r²SCAN+rVV10 gives a-Si₀.₄Al₀.₃₁Hf₀.₂₉O₁.₅₀₇N₀.₂₂₅ (remark: a learned potential made the glass) an average Born effective charge of Al of 2.83 e, an average Born effective charge of Hf of 4.53 e, an average Born effective charge of N of -2.33 e, an average Born effective charge of O of -1.99 e and an average Born effective charge of Si of 3.32 e. r²SCAN+rVV10 predicts that amorphous 25.2La₂O₃-18.7Sc₂O₃-33.1TiO₂-23ZrO₂ (mol%) (remark: a learned potential made the glass; this method failed its lab check; its conductivities tend to be low) has a κ_AF(600 K) of 1.00 W/(m K). r²SCAN+rVV10 predicts that amorphous 62.4In₂O₃-29.1WO₃-8.5Al₂O₃ (mol%) (remark: a learned potential made the glass) has a harmonic c_V at 500 K of 0.421 J/g·K and a harmonic c_V at 600 K of 0.435 J/g·K. r²SCAN+rVV10 predicts that a-Ge₂₂Te₇₈ (remark: a learned potential made the glass) has a harmonic c_V at 100 K of 0.175 J/g·K, a harmonic c_V at 150 K of 0.195 J/g·K, a harmonic c_V at 200 K of 0.203 J/g·K, a harmonic c_V at 250 K of 0.208 J/g·K, a harmonic c_V at 300 K of 0.210 J/g·K and a harmonic c_V at 400 K of 0.213 J/g·K. r2SCAN gives a-Si₀.₈₆Ca₀.₀₈B₀.₀₆O₁.₀₄₆N₀.₅₆₃ (remark: a learned potential made the glass) an ε(0) of 6.234. r²SCAN+rVV10 gives amorphous 42.4PbO-40ZrO₂-17.6Al₂O₃ (mol%) (remark: a learned potential made the glass) an ion-clamped dielectric constant of 4.39 and a static permittivity ε_s of 19.2. r²SCAN+rVV10 predicts that amorphous 66.7SiO₂-19.3Y₂O₃-14La₂O₃ (mol%) (remark: a learned potential made the glass; this method failed its lab check; its conductivities tend to be low) has a thermal conductivity at 300 K from Allen-Feldman theory of 0.678 W/(m K) and a D_th at 300 K of 0.325 mm²/s. r²SCAN+rVV10 gives amorphous 51.5ZnO-19.8In₂O₃-28.7SnO₂ (mol%) (remark: a learned potential made the glass) an average Born effective charge of In of 3.24 e, an average Born effective charge of O of -2.10 e, an average Born effective charge of Sn of 3.94 e and an average Born effective charge of Zn of 2.15 e.